Experimentally, BaMnO3 (β, hexagonal, P63/mmc) has a density of 6.11 g/cm³ (X-ray density). When 2H-barium manganite (No. 194) is calculated with r2SCAN+U, the density is 5.83 g/cm³ and the energy above competing phases is -25 meV/atom.
We ran r2SCAN+rVV10 on SrTeO4 (strontium tellurate) (No. 60) and found that its density is 5.07 g/cm³, its energy above competing phases is -90 meV/atom and its cohesive energy is 4.66 eV/atom.
We ran DFT (r2SCAN) on CaF3Tl (No. 160) and found that its density is 5.64 g/cm³, its energy above competing phases is 38 meV/atom and its cohesive energy is 4.62 eV/atom.
We ran OFR2 on N6W5 (No. 193) and found that its density is 14.46 g/cm³ and its states at Fermi level is 0.07 per eV per atom.